YPd3(110) (Pm-3m) deposited on boron phosphide (110) (F-43m)
functional: r²SCAN+rVV10 with HSE06 band edges
remark: this method failed a lab check: a barrier's change between two metals on one substrate
Schottky barrier height for electrons: 1.35 eV
Schottky barrier height for holes: 0.600 eV

nickel monosilicide (111) (Pnma) deposited on gallium antimonide (100) (F-43m)
functional: r²SCAN+rVV10 with HSE06 band edges
remark: this method failed a lab check: a barrier's change between two metals on one substrate
Schottky barrier height for electrons: 0.523 eV
Schottky barrier height for holes: 0.0911 eV

4H-SiC–a-GeO2 interface
functional: r²SCAN with hybrid band edges
remark: a learned potential made the glass; this method failed a lab check: barrier for electrons
conduction-band offset ΔE_c (insulator minus the semiconductor): 0.0540 eV

bismuth on a Ga2AsSb(001) substrate
functional: r²SCAN with HSE06 band edges
remark: this method failed a lab check: a barrier's change between two contacts on one III–V crystal; this method failed a lab check: a barrier's change between two nitrides or other such compounds on Si or Ge
Schottky barrier height for electrons: 0.0160 eV
Schottky barrier height for holes: 0.396 eV

niobium(100) (Im-3m) deposited on tellurium dioxide (101) (P4_12_12)
functional: r²SCAN+rVV10 with HSE06 band edges
remark: this method failed a lab check: a barrier's change between two metals on one substrate
Schottky barrier height for electrons: 1.16 eV
Schottky barrier height for holes: 2.96 eV

zirconium(0001)/sodium chloride (001)
functional: r²SCAN+rVV10 with HSE06 band edges
Schottky barrier height for electrons: 1.75 eV

pentatitanium trisilicide on a silicon(110) substrate
functional: r²SCAN with HSE06 band edges
remark: this method failed a lab check: a barrier's change on adding atoms
Schottky barrier height for electrons: 0.316 eV
Schottky barrier height for holes: 0.803 eV

gold(110) (Fm-3m) deposited on barium hexafluorosilicate (11-20) (R-3m)
functional: r²SCAN+rVV10 with HSE06 band edges
remark: this method failed a lab check: a barrier's change between two metals on one substrate
Schottky barrier height for electrons: 4.66 eV
Schottky barrier height for holes: 5.66 eV

P4/mcc TaTe4(100) on I-4 BAsO4(100)
functional: r²SCAN+rVV10 with HSE06 band edges
remark: this method failed a lab check: a barrier's change between two metals on one substrate
Schottky barrier height for electrons: 0.387 eV
Schottky barrier height for holes: 6.36 eV

BaNb7O9(001) (P4/mmm) deposited on SrAgP(10-10) (P6_3/mmc)
functional: r²SCAN+rVV10 with HSE06 band edges
remark: this method failed a lab check: a barrier's change between two metals on one substrate
Schottky barrier height for electrons: 0.159 eV
Schottky barrier height for holes: 0.784 eV

CoGa(111) (Pm-3m) deposited on manganese telluride (0001) (P6_3/mmc)
functional: r²SCAN+rVV10 with HSE06 band edges
remark: this method failed a lab check: a barrier's change between two metals on one substrate
Schottky barrier height for electrons: 1.18 eV
Schottky barrier height for holes: -0.110 eV

thorium monoselenide (100) (Fm-3m) deposited on InGaO3(11-20) (P6_3/mmc)
functional: r²SCAN+rVV10 with HSE06 band edges
remark: this method failed a lab check: a barrier's change between two metals on one substrate
Schottky barrier height for electrons: -0.299 eV
Schottky barrier height for holes: 3.60 eV

1L-InSe on a gallium(010) electrode
functional: r²SCAN+rVV10 with HSE06 band edges
remark: this method failed a lab check: a barrier's change between two contacts, against spectra
Schottky barrier height for electrons: 0.280 eV
Schottky barrier height for holes: 2.13 eV

HfIr3(100) (Pm-3m) deposited on lutetium pyrosilicate (110) (C2/m)
functional: r²SCAN+rVV10 with HSE06 band edges
remark: this method failed a lab check: a barrier's change between two metals on one substrate
Schottky barrier height for electrons: 1.99 eV
Schottky barrier height for holes: 4.73 eV

titanium nitride (100) (Fm-3m) deposited on hafnium triselenide (001) (P2_1/m)
functional: r²SCAN+rVV10 with HSE06 band edges
remark: this method failed a lab check: a barrier's change between two metals on one substrate
Schottky barrier height for electrons: 0.306 eV
Schottky barrier height for holes: 0.521 eV

nickel subsulfide (10-11) (R32) deposited on strontium titanate (100) (Pm-3m)
functional: r²SCAN+rVV10 with HSE06 band edges
remark: this method failed a lab check: a barrier's change between two metals on one substrate
Schottky barrier height for electrons: 0.720 eV
Schottky barrier height for holes: 2.62 eV

diplatinum silicide on a germanium(111) substrate
functional: r²SCAN with HSE06 band edges
Schottky barrier height for electrons: 0.828 eV
Schottky barrier height for holes: -0.176 eV

SrPd5(0001) (P6/mmm) deposited on Al2Ge2O7(11-1) (C2/c)
functional: r²SCAN+rVV10 with HSE06 band edges
remark: this method failed a lab check: a barrier's change between two metals on one substrate
Schottky barrier height for electrons: 1.49 eV
Schottky barrier height for holes: 4.17 eV

Hf2Ge(211) (I4/mcm) deposited on rubidium fluoride (100) (Fm-3m)
functional: r²SCAN+rVV10 with HSE06 band edges
remark: this method failed a lab check: a barrier's change between two metals on one substrate
Schottky barrier height for electrons: 0.800 eV
Schottky barrier height for holes: 6.94 eV

nickel monosilicide on a cadmium selenide (10-10) substrate
functional: r²SCAN with HSE06 band edges
remark: this method failed a lab check: a barrier's change between two contacts on one III–V crystal; this method failed a lab check: a barrier's change between two nitrides or other such compounds on Si or Ge
Schottky barrier height for electrons: 0.119 eV
Schottky barrier height for holes: 1.30 eV

R-3m MoB2(10-11) on R-3m CuInO2(01-12)
functional: r²SCAN+rVV10 with HSE06 band edges
remark: this method failed a lab check: a barrier's change between two metals on one substrate
Schottky barrier height for electrons: 0.371 eV
Schottky barrier height for holes: 1.32 eV

Ti2InN(0001) (P6_3/mmc) deposited on lanthanum tantalate (100) (P2_1/c), fit 3
functional: r²SCAN+rVV10 with HSE06 band edges
remark: this method failed a lab check: a barrier's change between two metals on one substrate
Schottky barrier height for electrons: 0.111 eV
Schottky barrier height for holes: 4.89 eV

tantalum diarsenide (20-1) (C2/m) deposited on SrNiF6(10-10) (R-3m)
functional: r²SCAN+rVV10 with HSE06 band edges
remark: this method failed a lab check: a barrier's change between two metals on one substrate
Schottky barrier height for electrons: 0.487 eV
Schottky barrier height for holes: 3.35 eV

Zr5Si3(0001) (P6_3/mcm) deposited on zinc phosphide (101) (P4_2/nmc)
functional: r²SCAN+rVV10 with HSE06 band edges
remark: this method failed a lab check: a barrier's change between two metals on one substrate
Schottky barrier height for electrons: 0.297 eV
Schottky barrier height for holes: 0.874 eV

palladium(100) (Fm-3m) deposited on CsCuO(110) (Cmcm)
functional: r²SCAN+rVV10 with HSE06 band edges
remark: this method failed a lab check: a barrier's change between two metals on one substrate
Schottky barrier height for electrons: 1.56 eV
Schottky barrier height for holes: 0.626 eV

beryllium on an InAlP2(001) substrate
functional: r²SCAN with HSE06 band edges
remark: this method failed a lab check: a barrier's change between two contacts on one III–V crystal; this method failed a lab check: a barrier's change between two nitrides or other such compounds on Si or Ge
Schottky barrier height for electrons: 0.854 eV
Schottky barrier height for holes: 1.38 eV

zinc(0001) (P6_3/mmc) deposited on lanthanum oxyorthosilicate (010) (P2_1/c)
functional: r²SCAN+rVV10 with HSE06 band edges
remark: this method failed a lab check: a barrier's change between two metals on one substrate
Schottky barrier height for electrons: 2.45 eV
Schottky barrier height for holes: 3.80 eV

molybdenum(110)/calcium fluoride (111)
functional: r²SCAN+rVV10 with HSE06 band edges
Schottky barrier height for electrons: 3.24 eV

Fm-3m Ir(100) on P63mc GaN(11-20)
functional: r²SCAN+rVV10 with HSE06 band edges
remark: this method failed a lab check: a barrier's change between two metals on one substrate
Schottky barrier height for electrons: 1.49 eV
Schottky barrier height for holes: 1.71 eV
experimental value: Ir on GaN: Schottky barrier for electrons 1.13 eV

zirconium digermanide (001) (Cmcm) deposited on silver aluminum telluride (101) (I-42d)
functional: r²SCAN+rVV10 with HSE06 band edges
remark: this method failed a lab check: a barrier's change between two metals on one substrate
Schottky barrier height for electrons: 0.831 eV
Schottky barrier height for holes: 1.13 eV

calcium(111) (Fm-3m) deposited on hafnium silicate (101) (I4_1/amd), fit 3
functional: r²SCAN+rVV10 with HSE06 band edges
remark: this method failed a lab check: a barrier's change between two metals on one substrate
Schottky barrier height for electrons: 2.11 eV
Schottky barrier height for holes: 5.18 eV

Nb2AlC(10-10) (P6_3/mmc) deposited on lithium fluoride (100) (Fm-3m)
functional: r²SCAN+rVV10 with HSE06 band edges
remark: this method failed a lab check: a barrier's change between two metals on one substrate
Schottky barrier height for electrons: 4.96 eV
Schottky barrier height for holes: 6.89 eV